When the aqueous oxidation of the Si-Si bond of Si(OH)3-Si(GeH3)3 (a cluster model of SiGe) by peracetic acid (3 further explicit waters, etchant at 1 mol/L, multistep oxidation) is calculated with ωB97M-V/C-PCM//B3LYP-D4 (remark: this method missed its lab check), the ΔG(separated reactants → reactant complex) at 25 °C is 26.7 kJ/mol, the ΔG at 25 °C from the separated reactants to the first transition state (Si–O bond formation with hydrogen transfer) is 87.2 kJ/mol, the ΔG for forming the first intermediate, an adduct, from the separate reactants at 25 °C is 70.8 kJ/mol, the second-intermediate free energy referenced to the free reactants (adduct, 25 °C) is 53.0 kJ/mol, the third-transition-state Gibbs energy measured from the separated reactants, for formation of the Si-O bond, breaking of the Si-Si and O-O bonds and transfer of H, 25 °C is 76.7 kJ/mol and the G(product complex) − G(separated reactants) at 25 °C is -497.4 kJ/mol. We ran ωB97M-V/C-PCM//B3LYP-D4 on the wet-etch step in which HF in water breaks the Si-Ge bond of the SiGe cluster model Si(OH)F2-GeH3 (3 further explicit waters, etchant at 1 mol/L, associative path) (remark: this method missed its lab check) and found that its ΔG(separated reactants → reactant complex) at 25 °C is 26.6 kJ/mol, its Gibbs energy change at 25 °C on going from the separated reactants to transition state 1 (Si-F formation accompanied by 2 H transfers) is 39.2 kJ/mol, its G_rel of the intermediate (adduct, 25 °C, separated reactants as reference) is 22.5 kJ/mol, its Gibbs energy change from the separated reactants to transition state 2 (Si–Ge bond scission accompanied by 2 hydrogen transfers) at 25 °C is 82.4 kJ/mol and its G(product complex) − G(separated reactants) at 25 °C is -82.2 kJ/mol. When the aqueous cleavage of the Ti-O bond of Ti(OH)3-OTi(OH)3 (a cluster model of TiO2) by HCl (3 further explicit waters, etchant at 1 mol/L, its parts already together, a path on which the metal first binds the new group) is calculated with r²SCAN-D4/SMD//B3LYP-D4 (remark: this method missed its lab check; includes the metal's uptake of water; the metal may hold too few waters; forms with a further bridge, which can be much lower, were left out), the ΔG(separated reactants → reactant complex) at 25 °C is -33.5 kJ/mol, the free energy of the Ti–Cl bond-forming transition state TS1 relative to the isolated reactants at 25 °C is -16.8 kJ/mol, the Gibbs free energy change from the separated reactants to the bond-intact intermediate bearing a new non-water ligand on the metal center at 25 °C is -13.3 kJ/mol, the Gibbs energy at 25 °C of the second transition state, where the titanium–oxygen bond breaks, referenced to infinitely separated reactants is 21.8 kJ/mol and the G(product complex) − G(separated reactants) at 25 °C is 5.4 kJ/mol. We ran LC-ωPBE-D3(BJ)/SMD//B3LYP-D4 on the aqueous cleavage of the Si-B bond of SiF3-BH3⁻ (a cluster model of boron-doped silicon) by OH⁻ (3 further explicit waters, etchant at 1 mol/L, associative path) (remark: this method missed its lab check; continuum solvation is poor at so high a charge) and found that its ΔG(separated reactants → reactant complex) at 25 °C is 44.4 kJ/mol, its free energy of the Si–O bond-forming transition state TS1 relative to the isolated reactants at 25 °C is 72.8 kJ/mol, its ΔG for forming the first intermediate, an adduct, from the separate reactants at 25 °C is 29.9 kJ/mol, its TS2 free energy referenced to the free reactants (H-transfer step, T = 25 °C) is 113.4 kJ/mol, its second-intermediate free energy referenced to the free reactants (adduct, 25 °C) is 18.7 kJ/mol and its Gibbs free energy change at 25 °C from the isolated reactants to the third transition state (transfer of hydrogen) is 19.9 kJ/mol.